Simulation summary

According to RPBE//rev-vdW-DF2, the reaction Ti(CH3NCH2)* → Ti* + CH3NCH2* on Si/Ti-terminated C54-TiSi2(131) (axes a < b < c) (remark: this method puts whole depositions too far uphill) has a reaction energy (each species adsorbed separately) of 0.56 eV.